DFT results

When the (010) surface of PbO (space group P212121) (8.2 Å film) is calculated with GAM, the E_vac − E_VBM is 4.3 eV.
When a two-dimensional structure of CaThI6 (space group C2/m) (3 monolayers) is calculated with r²SCAN+D3(BJ), the E_vac − E_VBM is 6.7 eV.
We ran DFT (r2SCAN) on a sheet of ZrS3 and found that its E_vac − E_VBM is 6.3 eV.
When the (111) Ca2RuH6 surface (space group Fm-3m) (12.3 Å slab) is calculated with DFT (PBEsol), the E_vac − E_VBM is 4.0 eV.
When the (110) K2NiO2 surface (space group I4/mmm) (8.3 Å slab) is calculated with LDA+U, the E_vac − E_VBM is 4.3 eV.
We ran hybrid DFT (HSE06) on the (111) Rb2ZrBr6 surface (space group Fm-3m) (12.3 Å slab) and found that its E_vac − E_VBM is 7.2 eV.
We ran HSEsol on the (100) surface of Ca2CdAsSb (space group Cmc21) (4.4 Å film) and found that its E_vac − E_VBM is 4.0 eV.
We ran DFT-LDA on a (11-20) film of KNaGe2As2 (about 8 Å thick, with Ag for the outermost Na) (remark: doubtful: the cells may differ in a second way, such as a distortion that only some of them made, so their differences needn't come from the stated change) and found that its E_vac − E_VBM is 3.5 eV.